Simulation summary

(10-10) surface of AlN with one NH2 group bonded to each outermost aluminum and one hydrogen atom to each outermost nitrogen, band of the antisymmetric Hf-N stretch of N bonded to two C and Hf (mixed with the rock of CH3 bonded to N; one mode per cell) at the reacting site after the step N-H* + Hf(NMe2)4 → N-Hf(NMe2)3* + HNMe2, slab model with a cell area of 0.9 nm²; r2SCAN+rVV10 (remark: noisy force constants; the product may have lower forms); longitudinal Cartesian force constant between the bonded atoms 13.5 eV/Å²
amorphous SiO2 with 4.1 OH/nm², band of the antisymmetric C-H stretch of CH3 bonded to N (mixed with the antisymmetric C-H stretch of CH3 bonded to Si; the higher in wavenumber of 2 such; 2 modes per cell) at the reacting site after the step O-H* + SiMe3(NMe2) → O-SiMe2(NMe2)* + CH4, slab model with a cell area of 1.5 nm²; r2SCAN+rVV10 (remark: one small patch, and a learned potential made the glass; noisy force constants; the product may have lower forms); longitudinal Cartesian force constant between the bonded atoms 30.3 eV/Å²; share of the assigned vibration in the band 74 %